First-principles data

RPBE gives Ti at the [1-100](11-21) STGB in hcp Ru (tilt axis [1-100], boundary plane (11-21)) (solute coverage of one atom per 0.84 nm²) (remark: the same calculation in r2SCAN missed its lab check) a segregation energy from a substitutional site in bulk Ru (negative if bound) (most stable site) of -0.39 eV.